DFT results

## Ti diffusion in Rh (bulk)
GGA-PBEsol results
remark: the same calculation in r2SCAN missed its lab check
excess energy of Ti on a substitutional site over the most favorable Ti configuration there: 0.00 eV
energy of substitutional Ti paired with an Rh-site vacancy, relative to the lowest-energy Ti state there: 1.97 eV